{"compound": "BaNi2P2", "space_group": "I4/mmm", "method": "CHGNet 0.3.0 (machine-learned potential)", "remark": "without LO-TO splitting", "top zone-centre optical mode [1/cm]": 267}